Within PET-MAD-S 1.6 (machine-learned potential), orthorhombic Lu<sub>2</sub>HfO<sub>5</sub> (space group Cmcm, No. 63) (remark: without LO-TO splitting) is found to have a top optical phonon of 708 cm⁻¹.

Within PBEsol, cubic TiIrZnAl (space group F-43m, No. 216) (remark: without LO-TO splitting) is found to have a top optical phonon of 297 cm⁻¹.

Within HSE06, tetragonal TiV<sub>2</sub>Cr (space group P4/mmm, No. 123) (remark: without LO-TO splitting) is found to have a top optical phonon of 304 cm⁻¹.

orthorhombic Pd<sub>4</sub>Al<sub>3</sub> (space group Immm, No. 71) was studied in HSE06 (remark: without LO-TO splitting), where its top optical phonon equals 337 cm⁻¹.

orthorhombic PtB (space group Cmcm, No. 63) was studied in HSE06 (remark: without LO-TO splitting), where its top optical phonon equals 718 cm⁻¹.

rhombohedral Lu<sub>2</sub>AsBi (space group R-3m, No. 166) (biaxially strained by -1.2% in the (0001) plane) was studied in CHGNet 0.3.0 (machine-learned potential) (remark: doubtful: it relaxed to a cell whose proportions differ from the given one's by over 8%; without LO-TO splitting), where its top optical phonon equals 150 cm⁻¹.

trigonal TlCdRhI<sub>6</sub> (space group P312, No. 149) was studied in PBEsol (remark: without LO-TO splitting), where its top optical phonon equals 206 cm⁻¹.

rhombohedral ordered MgSe<sub>0.4</sub>Te<sub>0.6</sub> (space group R3m, No. 160) was studied in PET-MAD-S 1.6 (machine-learned potential) (remark: without LO-TO splitting), where its top optical phonon equals 321 cm⁻¹.